First-principles data

Formula & Symmetry & System & Functional & Formation enthalpy [eV] \\
\hline
trigonal HfTiSnS6 & P3m1 & neutral vacancy on the sulfur sublattice (site 1 of 6), supercell size: 36 atoms, reference: pure elements & rVV10 & 1.80 \\